formula  symmetry  case  theory  remark  result  lab value
KCuIn  F-43m  -  SevenNet-0 (machine-learned potential)  without LO-TO splitting  highest phonon wavenumber at q = 0 (without LO–TO splitting) 137 1/cm  -
Ni2GeSi  Pmn21  +2% uniaxial strain along [100]  WC  -  calculated band gap Eg 0.00 eV  -
CoMg2  P-3m1  -  PET-OMat-S (machine-learned potential)  -  mean atomic volume 17.1 Å3/atom  -
LaRuSi  P4/nmm  -3% biaxial strain in the (001) plane  PBEsol  -  lowest Γ-point phonon frequency excluding acoustic modes (imaginary reported as negative) 100.8 1/cm  -
CoPt3Ni2Si3  P3m1  -  PBEsol  -  mean atomic volume 13.9 Å3/atom  -
MgFeO2  Pmmm  +1% (001) biaxial strain, out-of-plane dimension fixed  PBEsol  doubtful  DOS within ~0.4 eV of EF 0.704 states/eV per atom  -
Sr2NbTiO6  P4/mmm  -  optB88-vdW  -  mean atomic volume 12.8 Å3/atom  -
hexagonal BaTiO3  P63/mmc  [1-100] axis strained uniaxially by +1%  r²SCAN  -  calculated direct band gap 2.214 eV  unstrained BaTiO3 (tetragonal, P4mm): smallest direct gap 3.05 eV (single crystal, 298 K, from k^2 extrapolation, optical absorption edge)
WAs2  I4/mmm  -  PBE+D3(BJ)  doubtful: it relaxed to a cell whose proportions differ from the given one's by over 8%  ΔHf 0.19 eV atom⁻¹  -
Sr2ZrSnO6  C2/m  +1.5% (001) biaxial strain  PBE  -  calculated direct band gap 3.541 eV  -
Sr4SeS3  Pm-3m  -  PBE  -  me* 0.40 m_0  -
rock salt VC  Fm-3m  -  PBE  without LO-TO splitting  highest phonon wavenumber at q = 0 (without LO–TO splitting) 542 1/cm  -
RuNiCu2  P4/mmm  external pressure of 6 GPa  MACE-MPA-0 (machine-learned potential)  -  mean atomic volume 11.8 Å3/atom  -
GeSb2Te4  R-3m  -  PET-OMAD-S (machine-learned potential)  -  mean atomic volume 28.8 Å3/atom  -
InAl3PAs3  Pm  -  PBE0  -  calculated direct band gap 2.642 eV  -
SnGe4Si7  Cm  [010] axis strained uniaxially by +1.5%  r²SCAN  -  harmonic mean of the directional hole effective masses 0.165 m_0; strain-induced change in total energy 2.255 meV per atom; uniaxial tensile stress (negative in compression) 2.168 GPa  -
2H-GaS  -  +3% (0001) biaxial strain, out-of-plane dimension fixed  PBEsol+D3(BJ)  -  lowest Γ-point phonon frequency excluding acoustic modes (imaginary reported as negative) 24.83 1/cm  -
Li7AgO4  P-43m  with the lattice vectors of NaLi7O4  GW (G0W0 from PBEsol)  -  calculated band gap Eg 4.30 eV  -
In3GaSe4  P3m1  -  PBE+D3  doubtful: it includes the strain energy of another functional's geometry  ΔHf -0.54 eV atom⁻¹  -
FeZnTe2  R3m  -  PBEsol  not the ground state  magnetic moment per atom 0.85 μB per atom  -
GeSnSe3Te  P3m1  -  PBE+D3(BJ)  -  ΔHf -0.19 eV atom⁻¹  -
6H-SiC  P63mc  -2.4% (11-20) biaxial strain  PBE0@PBE  -  calculated band gap Eg 3.30 eV  unstrained SiC (6H, P63mc): band gap 3.0 eV (300 K)
Ag4Br3Cl  Pm-3m  -  r²SCAN  -  lowest Γ-point phonon frequency excluding acoustic modes (imaginary reported as negative) 24.66 1/cm  -
Y2Zr3Al3  Amm2  -  SevenNet-0 (machine-learned potential)  -  mean atomic volume 22.6 Å3/atom  -